Within r2SCAN molecular dynamics, the recoil ejection of HfF from the surface of HF-modified monoclinic HfO2(-111) (3.1 HF/nm², starting from the bare surface) (HfF recoiling as a unit along the outward normal, bound to the surface by 5 Hf–O bonds, its Hf initially 2.23 Å below the uppermost atom, 1.31 nm² supercell at 0 K) (remark: not checked against measurements) is found to have an outward kinetic energy left to the HfFO2 once it has escaped (estimated after a recoil of 26.89 eV) of 0.88 eV and an outward kinetic energy left to the HfFO2 once it has escaped (estimated after a recoil of 28.37 eV) of 2.12 eV.